{"formula": "CuAu-ordered CuInS2", "sg": "P-4m2", "case": "+3% biaxial strain in the (100) plane", "xc": "MACE-MPA-0 (machine-learned potential)", "ΔE vs. the undeformed cell [meV atom⁻¹]": 13.25, "avg. in-plane stress (+ = tension) [GPa]": 3.172}
{"formula": "zinc-blende AlAs", "sg": "F-43m", "case": "+1% biaxial strain in the (111) plane", "xc": "MACE-MPA-0+D3(BJ) (machine-learned potential)", "ΔE vs. the undeformed cell [meV atom⁻¹]": 2.416, "avg. in-plane stress (+ = tension) [GPa]": 1.686}
{"formula": "GeSi2C3", "sg": "Cm", "case": "+2% biaxial strain in the (001) plane, other dimensions held", "xc": "vdW-DF2", "ΔE vs. the undeformed cell [meV atom⁻¹]": 11.82, "avg. in-plane stress (+ = tension) [GPa]": 7.606}
{"formula": "ScGaAl2N4", "sg": "Pmm2, orthorhombic", "case": "(001) biaxial strain, ε∥ = +4.5%, ε⊥ = 0", "xc": "r²SCAN", "ΔE vs. the undeformed cell [meV atom⁻¹]": 54.16, "avg. in-plane stress (+ = tension) [GPa]": 15.39}
{"formula": "Co4ZrTaSi4", "sg": "Cmmm, orthorhombic", "case": "biaxial ε∥ = +1.6%, (001) plane", "xc": "PET-MAD-S 1.6 (machine-learned potential)", "ΔE vs. the undeformed cell [meV atom⁻¹]": 8.453, "avg. in-plane stress (+ = tension) [GPa]": 6.392}
{"formula": "YSc2InN4", "sg": "Pmm2, orthorhombic", "case": "biaxial ε∥ = +1%, (010) plane", "xc": "SevenNet-0 (machine-learned potential)", "ΔE vs. the undeformed cell [meV atom⁻¹]": 2.363, "avg. in-plane stress (+ = tension) [GPa]": 2.930}
{"formula": "Ga2Se2S", "sg": "Cm, monoclinic", "case": "(100) biaxial strain, ε∥ = -4.5%, ε⊥ = 0", "xc": "r²SCAN+D3(BJ)", "ΔE vs. the undeformed cell [meV atom⁻¹]": 49.77, "avg. in-plane stress (+ = tension) [GPa]": -8.810}
{"formula": "SrPtTeO6", "sg": "P312, trigonal", "case": "biaxial ε∥ = -1.5%, (0001) plane", "xc": "MACE-MPA-0 (machine-learned potential)", "ΔE vs. the undeformed cell [meV atom⁻¹]": 4.931, "avg. in-plane stress (+ = tension) [GPa]": -3.603}
{"formula": "w-boron arsenide", "case": "biaxial ε∥ = +0.5%, (10-10) plane", "xc": "PET-OMat-S (machine-learned potential)", "ΔE vs. the undeformed cell [meV atom⁻¹]": 0.690, "avg. in-plane stress (+ = tension) [GPa]": 1.596}
{"formula": "TaP (tantalum phosphide)", "sg": "I41md, tetragonal", "case": "uniaxially strained by -1.2% along [001]", "xc": "PET-MAD-S 1.6 (machine-learned potential)", "ΔE vs. the undeformed cell [meV atom⁻¹]": 1.234, "tension-positive uniaxial stress [GPa]": -2.176}
{"formula": "Ti6Nb2VZn3", "sg": "Cmmm, orthorhombic", "case": "biaxial ε∥ = -2.4%, (001) plane", "xc": "PET-OMat-S (machine-learned potential)", "ΔE vs. the undeformed cell [meV atom⁻¹]": 4.519, "avg. in-plane stress (+ = tension) [GPa]": -2.091}
{"formula": "MgZn2O3", "sg": "I-4m2, tetragonal", "case": "biaxial ε∥ = +2%, (001) plane", "xc": "GGA-PBEsol", "ΔE vs. the undeformed cell [meV atom⁻¹]": 2.398, "avg. in-plane stress (+ = tension) [GPa]": 1.716}
{"formula": "LiSr2AgO4", "sg": "P4/mmm, tetragonal", "case": "uniaxially strained by -1.5% along [001]", "xc": "GGA-PBEsol", "ΔE vs. the undeformed cell [meV atom⁻¹]": 1.717, "tension-positive uniaxial stress [GPa]": -2.435}
{"formula": "HgTe", "sg": "F-43m", "case": "-1.5% biaxial strain in the (001) plane", "xc": "r²SCAN", "ΔE vs. the undeformed cell [meV atom⁻¹]": 1.844, "avg. in-plane stress (+ = tension) [GPa]": -0.571}
{"formula": "2H-gallium(II) sulfide", "case": "under +2.4% shear between [1-100] and [0001]", "xc": "PET-MAD-S 1.6+D3(BJ) (machine-learned potential)", "ΔE vs. the undeformed cell [meV atom⁻¹]": 0.310, "τ [GPa]": 0.193}
{"formula": "Ruddlesden-Popper strontium orthotitanate", "sg": "I4/mmm, tetragonal", "case": "under +1.5% shear between [100] and [001]", "xc": "PET-OMat-S (machine-learned potential)", "ΔE vs. the undeformed cell [meV atom⁻¹]": 0.707, "τ [GPa]": 1.076}
{"formula": "ZrTe (zirconium monotelluride)", "sg": "P4/nmm, tetragonal", "case": "(001) biaxial strain, ε∥ = +2.4%, ε⊥ = 0", "xc": "HSE06+D3(BJ)", "ΔE vs. the undeformed cell [meV atom⁻¹]": 20.03, "avg. in-plane stress (+ = tension) [GPa]": 5.585}
{"formula": "ZnCdSn2P3As", "sg": "P1, triclinic", "case": "biaxial ε∥ = -1%, (001) plane", "xc": "GGA-PBEsol", "ΔE vs. the undeformed cell [meV atom⁻¹]": 1.395, "avg. in-plane stress (+ = tension) [GPa]": -0.930}
{"formula": "YRh2NiB", "sg": "P4/mmm, tetragonal", "case": "uniaxially strained by -1% along [100]", "xc": "PET-MAD-S 1.6 (machine-learned potential)", "ΔE vs. the undeformed cell [meV atom⁻¹]": 1.032, "tension-positive uniaxial stress [GPa]": -2.438}
{"formula": "LiRhF4", "sg": "Cmmm", "case": "+2.4% uniaxial strain along [010], other dimensions held", "xc": "r²SCAN", "ΔE vs. the undeformed cell [meV atom⁻¹]": 1.096, "tension-positive uniaxial stress [GPa]": 1.225}
{"formula": "Ga3NAs2", "sg": "I-4m2, tetragonal", "case": "biaxial ε∥ = +0.5%, (001) plane", "xc": "MS-PBEl", "ΔE vs. the undeformed cell [meV atom⁻¹]": 0.463, "avg. in-plane stress (+ = tension) [GPa]": 0.503}
{"formula": "SiO2", "sg": "C2221", "case": "+1.2% shear strain between [100] and [010]", "xc": "MACE-MPA-0 (machine-learned potential)", "ΔE vs. the undeformed cell [meV atom⁻¹]": 0.158, "τ [GPa]": 0.259}
{"formula": "K2Li2TiSe4", "sg": "C222, orthorhombic", "case": "under +0.75% shear between [100] and [001]", "xc": "r²SCAN", "ΔE vs. the undeformed cell [meV atom⁻¹]": 0.060, "τ [GPa]": 0.095}
{"formula": "Li2CaMgBr4Cl2", "sg": "P1", "case": "-2% uniaxial strain along [010]", "xc": "r²SCAN", "ΔE vs. the undeformed cell [meV atom⁻¹]": 1.145, "tension-positive uniaxial stress [GPa]": -0.743}